First-principles data

When grain-boundary W in fcc Cu, S11 (113)[1-10] symmetric tilt boundary (one solute per 0.85 nm² of GB, occupying the Cu site that is most compressed) is calculated with DFT-r2SCAN (remark: this method missed its lab check), the impurity segregation energy with respect to the substitutional position in bulk Cu (negative = attractive) is -0.07 eV.
When Al at the coincidence interface of Cu(111) with two sheets of graphene (one solute atom per 0.66 nm², matched at 12:13 surface cells, rotated by 16.1°, graphene strained by -1.5% and -1.5%) is calculated with rev-vdW-DF2 (remark: not checked against measurements; an idealized interface, with no sites tried inside the graphene), the minimum segregation energy over all sites, relative to a substitutional site in bulk Cu (negative if bound) is -0.08 eV.
When Co at the coincidence interface of Cu(111) with Ti-terminated TiN(111) (substituting on the most open Cu site, one solute atom per 0.66 nm², matched at 4:3 surface cells, rotated by 30°, TiN strained by -2.4% and -2.4%) is calculated with DFT-r2SCAN (remark: not checked against measurements; an idealized interface, with no sites tried inside the TiN), the impurity segregation energy with respect to the substitutional position in bulk Cu (negative = attractive) is -0.21 eV.
When Ru at the Cu/TaN coincidence phase boundary, (111) plane of Cu against the Ta-terminated (0001) plane of WC-type TaN (solute replacing the most compressed Cu atom, one per 0.66 nm², 4:3 surface-cell coincidence, 30° rotation, strain on TaN -0.6% and -0.6%) is calculated with DFT-r2SCAN (remark: not checked against measurements; an idealized interface, with no sites tried inside the TaN), the impurity segregation energy with respect to the substitutional position in bulk Cu (negative = attractive) is -0.10 eV.
When Ag at the coincidence boundary between Cu (111) and hexagonal wurtzite AlN (000-1) terminated by N (substitutional solute on the Cu sublattice at 3.0 Å from the interfacial plane, 0.72 nm² per solute, 13:9 supercell matching, rotation 13.9°, in-plane strain in AlN of -2.2% and -2.2%) is calculated with DFT-r2SCAN (remark: not checked against measurements; an idealized interface, with no sites tried inside the AlN), the impurity segregation energy with respect to the substitutional position in bulk Cu (negative = attractive) is -0.18 eV.
We ran DFT-r2SCAN on Ru at the coincidence interface of Cu(111) with β-Si3N4(0001) (most stable interstitial site, one solute atom per 0.50 nm², matched at 9:1 surface cells, rotated by 0°, Si3N4 strained by -0.3% and -0.3%) (remark: not checked against measurements; an idealized interface, with no sites tried inside the Si3N4) and found that its impurity segregation energy with respect to the substitutional position in bulk Cu (negative = attractive) is 0.56 eV.
We ran DFT-r2SCAN on Zr at the coincidence interface of Cu(111) with Ta-terminated trigonal Ta2N(0001) (one solute atom per 0.72 nm², matched at 13:9 surface cells, rotated by 13.9°, Ta2N strained by -1.2% and -1.2%) (remark: not checked against measurements; an idealized interface, with no sites tried inside the Ta2N) and found that its minimum segregation energy over all sites, relative to a substitutional site in bulk Cu (negative if bound) is -0.34 eV.
We ran DFT-PBEsol on Cl at the coincidence boundary between Cu (111) and Ru (0001) (0.72 nm² of interface per solute atom, supercell with 13:12 surface cells, rotation angle 16.1°, in-plane strains in Ru of -2.7% and -2.7%) (remark: not checked against measurements; an idealized interface, with no sites tried inside the Ru) and found that its minimum segregation energy over all sites, relative to a substitutional site in bulk Cu (negative if bound) is -0.45 eV.
We ran DFT-r2SCAN on Ag at the Cu(111)/α-Al2O3(0001) coincidence interface with Al-terminated α-Al2O3 (substitutional solute on the Cu sublattice at 1.7 Å from the interfacial plane, 0.72 nm² per solute, 13:4 supercell matching, rotation 13.9°, in-plane strain in Al2O3 of -4.2% and -4.2%) (remark: not checked against measurements; an idealized interface, with no sites tried inside the Al2O3; the cell's two interfaces act on each other across the thin layer) and found that its impurity segregation energy with respect to the substitutional position in bulk Cu (negative = attractive) is 0.01 eV.
When Al at the coincidence interface of Cu(111) with bcc Ta(110) (substituting on the most compressed Cu site, one solute atom per 0.78 nm², matched at 14:10 surface cells, rotated by 10.2°, Ta strained by 3.1% and -2.7%) is calculated with DFT-r2SCAN (remark: not checked against measurements; an idealized interface, with no sites tried inside the Ta), the impurity segregation energy with respect to the substitutional position in bulk Cu (negative = attractive) is 0.06 eV.
We ran r2SCAN+rVV10 on aluminum at the coherent interface between copper (111) and bilayer hexagonal BN (solute replacing the most compressed Cu atom, one per 0.66 nm², 1:1 surface-cell coincidence, 0° rotation, strain on BN 0.7% and 0.7%) (remark: not checked against measurements; an idealized interface, with no sites tried inside the BN) and found that its impurity segregation energy with respect to the substitutional position in bulk Cu (negative = attractive) is 0.08 eV.
We ran DFT-r2SCAN on Zr at the Cu(111)/3C-SiC(111) coincidence interface with Si-terminated SiC (solute replacing the most compressed Cu atom, one per 0.72 nm², 13:9 surface-cell coincidence, 13.9° rotation, strain on SiC -1.4% and -1.4%) (remark: not checked against measurements; an idealized interface, with no sites tried inside the SiC) and found that its impurity segregation energy with respect to the substitutional position in bulk Cu (negative = attractive) is -0.06 eV.